DFT results

compound, symmetry, theory, result
TaNbN, "P4/nmm, #129", PBEsol, density of states within about 0.2 eV of the Fermi level 0.549 states/eV per atom; shear modulus (Hill average) 117.9 GPa; Young's modulus (Hill average) 309.1 GPa; elastic constant C11 459.6 GPa; elastic constant C12 185.2 GPa; elastic constant C13 188.2 GPa
B27-TiB, -, PBEsol, bulk modulus 218 GPa